Calculated properties

With DFT-PBEsol, we obtain for KLiPdCl6 in P312 (-0.8% biaxial strain in the (11-20) plane) a static relative permittivity of 6.4. Calculations on Zn2SnSiN4 in I-4, No. 82 (biaxially strained by +1% in the (001) plane) with r2SCAN+D3(BJ) yield a static relative permittivity of 10.6. Calculations on InNbO4 in C2/m, No. 12 with DFT-PBEsol yield a static relative permittivity of 19.4. Calculations on Rb3K3Te2SSe3 in R3, No. 146 with DFT-PBEsol (remark: doubtful) yield a static relative permittivity of 6.9. With DFT (r2SCAN), we obtain for SiO2 in Pnma, No. 62 a static relative permittivity of 8.4. In experiments on SiO2 (MFI zeolite, Pnma), the static permittivity is 3.1 (pure-silica zeolite, polycrystalline seeded growth film). With DFT-PBEsol, we obtain for LuGe2TaO8 in I-4, No. 82 a static relative permittivity of 20.9. With DFT (r2SCAN), we obtain for Na2CuGaF6 in C2/m, No. 12 (lattice parameters set to Ag2CuGaF6 values) a static relative permittivity of 6.2. Calculations on LaLuCu2O2Se2 in P4mm, No. 99 (uniaxial ε_[100] = -2.4%, ε⊥ = 0) with r2SCAN+D4 yield a static relative permittivity of 18.0.